Computed values

* an O vacancy in amorphous InGaZnO4 (cooled at 270 K/ps), 168-atom sample no. 8, Fermi level at the conduction band minimum, against ½O2: DD-PBE0 (remark: a learned potential made the glass; not checked against measurements; corrected for the glass's own relaxation) site-minimum formation energy, charge +2 3.34 eV